DFT results

non-crystalline silicon-boron-nitrogen (21 at.% Si, 53 at.% B and 26 at.% N, 2.115 g/cc); r²SCAN+rVV10 (remark: a learned potential made the glass); Young's modulus 154 GPa; mean coordination 3.92; average distance between bonded atoms 1.784 Å; formation energy -0.220 eV per atom; pressure P -2.9 GPa
non-crystalline S0.61Se0.23Ge0.16; r2SCAN (remark: a learned potential made the glass); dielectric constant κ (static) 5.85
amorphous Ti60Nb20Zr20 oxide; r²SCAN+rVV10 (remark: a learned potential made the glass); mass density 4.452 g/cc; Young's modulus 123 GPa; average cation coordination number 5.86; average distance between bonded atoms 1.997 Å; formation energy -3.27 eV per atom
non-crystalline Se0.765Te0.085Si0.08Sb0.07; a learned potential; mass density 4.238 g/cc; number density of atoms 31.11 atoms/nm³
amorphous Si45Al25K16P14 oxide; r2SCAN (remark: a learned potential made the glass); dielectric constant κ (static) 5.14
non-crystalline ZrSiTiHfOx (Zr:Si:Ti:Hf = 48:22:18:12); r2SCAN (remark: a learned potential made the glass); dielectric constant κ (static) 17.6
non-crystalline Te0.41Ge0.31Ga0.28; r²SCAN with HSE06's shift (remark: a learned potential made the glass); refractive index at 1550 nm 4.155
non-crystalline S0.32As0.3Te0.26Ge0.12; r2SCAN (remark: a learned potential made the glass); dielectric constant κ (static) 13.0
non-crystalline silicon aluminum oxynitride (Si0.68Al0.32O1.205N0.423); r2SCAN (remark: a learned potential made the glass); dielectric constant κ (static) 6.65
non-crystalline Hf0.78W0.22Ox; r²SCAN with HSE06's shift (remark: a learned potential made the glass); calculated Tauc-plot optical bandgap 4.35 eV; refractive index at 633 nm 2.022
amorphous Co75Zr20P5; r2SCAN (remark: a learned potential made the glass); mass density 8.114 g/cc; mean coordination 12.3; average distance between bonded atoms 2.643 Å; formation energy -0.118 eV per atom
non-crystalline hafnium aluminum oxynitride (Hf0.93Al0.07O1.821N0.096); r²SCAN+rVV10 (remark: a learned potential made the glass); mass density 9.378 g/cc; Young's modulus 160 GPa; average cation coordination number 6.38; average distance between bonded atoms 2.104 Å; formation energy -3.59 eV per atom
non-crystalline hafnium lanthanum oxynitride (Hf0.68La0.32O1.183N0.438); r²SCAN with HSE06's shift (remark: a learned potential made the glass); calculated Tauc-plot optical bandgap 3.55 eV; refractive index at 633 nm 2.257
non-crystalline Hf0.44Al0.23Si0.18Zr0.15O1.89; r²SCAN+rVV10 (remark: a learned potential made the glass); mass density 6.309 g/cc; Young's modulus 132 GPa; average cation coordination number 5.48; average distance between bonded atoms 1.990 Å; formation energy -3.45 eV per atom
amorphous Hf39Zr36La25 oxide; r2SCAN (remark: a learned potential made the glass); dielectric constant κ (static) 22.9
non-crystalline SnHfOx (Sn:Hf = 70:30); r2SCAN (remark: a learned potential made the glass); dielectric constant κ (static) 15.2
non-crystalline silicon-carbon (94 at.% Si and 6 at.% C, 2.259 g/cc); r²SCAN+rVV10 (remark: a learned potential made the glass); Young's modulus 116 GPa; average distance between bonded atoms 2.329 Å; formation energy 0.293 eV per atom; pressure P -2.7 GPa
non-crystalline Si0.29S0.24Se0.24Ge0.23; r²SCAN+rVV10 (remark: a learned potential made the glass); mass density 3.295 g/cc; Young's modulus 33.8 GPa; mean coordination 3.02; average distance between bonded atoms 2.325 Å; formation energy -0.256 eV per atom
amorphous Al58Y29Si13 oxide; r2SCAN (remark: a learned potential made the glass); dielectric constant κ (static) 9.77
non-crystalline SiN (3.029 g/cc); r2SCAN (remark: a learned potential made the glass); dielectric constant κ (static) 10.8
non-crystalline Ta0.92Si0.08Ox; r2SCAN (remark: a learned potential made the glass); dielectric constant κ (static) 16.7
non-crystalline In0.86Si0.09Zn0.05Ox; r²SCAN+rVV10 (remark: a learned potential made the glass); mass density 6.498 g/cc; Young's modulus 106 GPa; average cation coordination number 5.46; average distance between bonded atoms 2.122 Å; formation energy -1.90 eV per atom
amorphous As5Te60Se35; r²SCAN with HSE06's shift (remark: a learned potential made the glass); refractive index at 1550 nm 4.343
non-crystalline Al0.82Ti0.13Ta0.05Ox; r²SCAN with HSE06's shift (remark: a learned potential made the glass); calculated Tauc-plot optical bandgap 4.35 eV; refractive index at 633 nm 1.827